{"compound": "wurtzite AlN", "space_group": "P63mc", "system": "Ca on Al's site next to Mg on Al's site, charge 0, spin 1, about Cs symmetry, nucleus: Al with 4 N at 1.86 to 1.94 Å, 1.94 Å from the atom with the most spin", "method": "PBEsol on HSE06 geometries", "remark": "the ground state is unsure", "aluminum-27 nuclear quadrupole coupling eQV_zz/h [MHz]": 7.48, "Voronoi spin population of the atom [electrons]": 0.002}
{"compound": "gaseous nBuNH2", "system": "name: butylamine", "method": "binary-encounter-Bethe (BEB) theory on G0W0 levels//ωB97X-D3(BJ)", "remark": "this method missed its lab check", "maximum of the total ionization cross section σ_ion(E) for electron collisions [Å²]": 14.5}
{"compound": "gas-phase dissociative ionization e⁻ + BMe2(CH2Ph) → BMe2⁺ + CH2Ph + 2 e⁻", "method": "r2SCAN-D4//ωB97X-D3(BJ)", "remark": "not checked against measurements", "thermodynamic energy threshold E_thr at 0 K [eV]": 9.63}
{"compound": "an O vacancy in amorphous SnO2", "method": "HISS", "remark": "a learned potential made the glass; not checked against measurements; some of its traps are shallow in r2SCAN, and may ionise in a larger cell; at some sites another trap is over 1 eV lower", "site-to-site standard deviation of the +2/0 thermodynamic transition level [eV]": 0.65, "site-to-site variation (standard deviation) of the +2/0 level, after any energetically favourable hop at each charge [eV]": 0.59, "SD over sites of the +2/0 charge transition level, without a site change between charge states [eV]": 0.60}
{"compound": "α-cristobalite SiO2(101) with 4.9 Si-H per nm²", "system": "etch step (*O)3SiH + HF(g) + H2O(g) → (*O)2SiHF + *OH + H2O(g) (HF breaking the Si-O back bond, with H2O as the proton's relay), 1.63 nm² cell", "method": "HSE06-D3(BJ)//r2SCAN+rVV10", "remark": "r2SCAN+rVV10 missed its lab check on barriers; a better way to the gas may need less", "overall energy barrier (largest increase from any state to a subsequent one, including desorption) [eV]": 0.95}
{"compound": "otherwise unpassivated InP(110) surface", "system": "reaction AsH2C(CH3)3(g) + Cl* → AsHC(CH3)3* + HCl(g) (exchange with a surface group; the molecule's H atom bonds to the surface group's Cl atom, and the rest of the molecule stays on the surface) at a surface In atom, a neighbouring P bears H, 1.47 nm² cell", "method": "RPBE//r2SCAN+rVV10", "remark": "not checked against measurements", "E_ads before reaction (negative = bound) [eV]": -0.21, "E(separated products) − E(separated reactants) [eV]": 0.99}
{"compound": "a-Al2O3 with F (reconstructed)", "system": "one impact of a neutral 25 eV Ar atom, incident along the normal, on a line that passes 1.32 Å from F 0.7 Å above the top and 1.45 Å from Al 0.5 Å below the top, slab at 0 K, depths below the host's highest atom, negative above it", "method": "r2SCAN molecular dynamics", "remark": "one trajectory, not a mean; a learned potential made the glass", "depth z of the projectile 1.2 fs into the simulation [Å]": -3.64, "depth z of the projectile 7.1 fs into the simulation [Å]": -2.99, "depth z of the projectile 13 fs into the simulation [Å]": -2.35, "depth z of the projectile 19 fs into the simulation [Å]": -1.72, "depth z of the projectile 25.5 fs into the simulation [Å]": -1.13, "depth z of the projectile 32.5 fs into the simulation [Å]": -0.56}
{"compound": "bare wurtzite ZnO(10-10)", "system": "ordered monolayer of the carboxylic acid C7H6O2 (R-COOH → RCOO* + H*, R = phenyl, H* on a surface anion), 2.39 molecules per nm², 2 per cell", "method": "rev-vdW-DF2", "remark": "this kind of calculation missed its lab check; such changes were mostly too negative", "vacuum level shift ΔE_vac on coating, excluding band bending [eV]": -0.81}